DFT results

orthorhombic NiCoGe$_{4}$ (space group Fmmm, no. 69), silicon on the germanium site, 1 in 16
functional: PBEsol
electronic density of states near the Fermi level (within about 0.4 eV): 0.384 states/eV per atom

tetragonal CuNiSc (space group I4mm, no. 107), platinum on the copper site, 1 in 9
functional: rev-vdW-DF2
electronic density of states near the Fermi level (within about 0.4 eV): 0.708 states/eV per atom

trigonal AlMo$_{2}$ (space group P$\bar{3}$m1, no. 164)
functional: HSE06
electronic density of states near the Fermi level (within about 0.4 eV): 0.389 states/eV per atom

TiCuAl2 (space group R-3m), Zn substituting for Cu (next to 6 Cu and 6 Ti), 1 in 8
functional: HISS
remark: doubtful: the average over energy may be far from the value at the Fermi level itself, and can even change the other way
electronic density of states near the Fermi level (within about 0.4 eV): 0.547 states/eV per atom

tetragonal Pt$_{6}$HfSc (space group P4/mmm, no. 123), neutral platinum vacancy (next to 4 Hf and 8 Pt), 32-atom cell
functional: r2SCAN+SOC
remark: doubtful
electronic density of states near the Fermi level (within about 0.4 eV): 0.431 states/eV per atom

tetragonal AlGaMg$_{6}$ (space group P4/mmm, no. 123), neutral gallium-on-aluminum antisite, 64-atom cell
functional: BEEF-vdW
remark: doubtful
electronic density of states near the Fermi level (within about 0.4 eV): 0.376 states/eV per atom

tetragonal Al$_{3}$ZrHf$_{12}$ (space group P4/mmm, no. 123), neutral hafnium-on-aluminum antisite (site 2 of 2), 32-atom cell
functional: MGGAC
electronic density of states near the Fermi level (within about 0.4 eV): 0.966 states/eV per atom

Ti2NiAl (space group P4/mmm)
functional: HSE06
electronic density of states near the Fermi level (within about 0.4 eV): 0.754 states/eV per atom

monoclinic Al$_{2}$In$_{3}$P$_{5}$ (space group C2/m, no. 12), cadmium on the aluminum site, 1 in 6
functional: HSE06
electronic density of states near the Fermi level (within about 0.4 eV): 0.374 states/eV per atom

trigonal Cu$_{4}$Zr$_{3}$Ge$_{2}$ (space group P31m, no. 157), platinum on the copper site (9-fold site), 1 in 12
functional: PBEsol
electronic density of states near the Fermi level (within about 0.4 eV): 0.417 states/eV per atom

tetragonal Sn$_{2}$InMg$_{9}$ (space group P4/mmm, no. 123)
functional: mBEEF
remark: doubtful
electronic density of states near the Fermi level (within about 0.4 eV): 0.357 states/eV per atom

gamma-Ti$_{3}$O$_{5}$ (space group C2/c, no. 15), bismuth on the titanium site (site 1 of 2), 1 in 12
functional: HSE06
remark: doubtful: the run may have ended in a false, metastable or unconverged electronic or spin state
electronic density of states near the Fermi level (within about 0.4 eV): 0.219 states/eV per atom

trigonal Pt$_{3}$ZrSe$_{5}$Te$_{3}$ (space group P3m1, no. 156), iodine on the selenium site (site 5 of 5), 1 in 15
functional: rVV10
electronic density of states near the Fermi level (within about 0.4 eV): 0.417 states/eV per atom

AgBiSTe (space group P4/nmm), Pb substituting for Bi, 1 in 8
functional: PBEsol
electronic density of states near the Fermi level (within about 0.4 eV): 0.371 states/eV per atom

TiNbWAl₅ (space group P4/mmm)
functional: rev-vdW-DF2
electronic density of states near the Fermi level (within about 0.4 eV): 0.571 states/eV per atom

trigonal TaHf$_{2}$SSe$_{5}$ (space group P3m1, no. 156)
functional: HSE12s
electronic density of states near the Fermi level (within about 0.4 eV): 0.222 states/eV per atom

Fe5Si3 (space group P63/mcm), Co substituting for Si, 1 in 12
functional: r²SCAN
remark: doubtful: the cells may differ in a second way, such as a distortion that only some of them made, so their differences needn't come from the stated change
electronic density of states near the Fermi level (within about 0.4 eV): 0.591 states/eV per atom
spin polarization near the Fermi level: -53.88 %
maximum local spin moment: 2.874 μ_B

tetragonal SnAg$_{4}$ (space group I4/m, no. 87)
functional: r²SCAN
electronic density of states near the Fermi level (within about 0.4 eV): 0.287 states/eV per atom

orthorhombic Ag$_{13}$Pd$_{3}$ (space group Amm2, no. 38), zinc on the silver site (site 4 of 7), 1 in 26
functional: r²SCAN
electronic density of states near the Fermi level (within about 0.4 eV): 0.259 states/eV per atom

monoclinic SnInAg (space group P2/m, no. 10), neutral indium-on-tin antisite, 24-atom cell
functional: r²SCAN
electronic density of states near the Fermi level (within about 0.4 eV): 0.346 states/eV per atom

Ca2Zn3Al (space group P63/mmc)
functional: PBEsol
electronic density of states near the Fermi level (within about 0.4 eV): 0.403 states/eV per atom

monoclinic Ir$_{10}$NbZr (space group C2/m, no. 12)
functional: r2SCAN+rVV10
electronic density of states near the Fermi level (within about 0.4 eV): 0.709 states/eV per atom

Zr2V3Ir (space group P63/mmc)
functional: r²SCAN
electronic density of states near the Fermi level (within about 0.4 eV): 0.945 states/eV per atom

rhombohedral Al$_{9}$CaSr$_{2}$ (space group R$\bar{3}$m, no. 166)
functional: HSE06
electronic density of states near the Fermi level (within about 0.4 eV): 0.341 states/eV per atom